crystal	symmetry	functional	remark	formation energy referenced to the P-43m phases of Cs4SnS4 and Cs4SnTe4 [meV atom⁻¹]
Cs4SnTe2S2	Cmm2	DFT-HSE06	doubtful: it includes the strain energy of another functional's geometry	22.22
Cs4SnTeS3	R3m	DFT-r2SCAN	doubtful: it includes the strain energy of another functional's geometry	20.98